First-principles data

monoclinic ZrO2 in P21/c, N on O's site next to Ta on Zr's site, charge +1, spin 1/2, on the O site with 3 Zr at a mean 2.09 Å, about C1 symmetry, nucleus: Zr with 6 O at 2.03 to 2.26 Å and 1 N at 2.25 Å, 2.25 Å from the atom with the most spin by PBEsol on HSE06 geometries (remark: not checked against measurements; this charge is never the stable one) => ⁹¹Zr nuclear quadrupole coupling constant (NQCC) -25.3 MHz
HfZrO4 in Pc, Ti on Hf's site next to interstitial H, polar orthorhombic phase, Hf and Zr in alternate (001) planes, charge -2, spin 1/2, about C1 symmetry, nucleus: Zr with 7 O at 2.05 to 2.25 Å, 3.42 Å from the atom with the most spin by PBEsol on HSE06 geometries (remark: not checked against measurements) => ⁹¹Zr nuclear quadrupole coupling constant (NQCC) -21.2 MHz